Calculated properties

Crystal; Symmetry; Case; Method; Largest lasting moment of a d shell in the paramagnet [μB]; Largest instantaneous moment of a d shell [μB]
SrCuMnSe₃; Cmcm; neutral selenium-site vacancy (3-fold site), periodic cell with 36 atoms; PBEsol+DMFT; 4.320; 4.381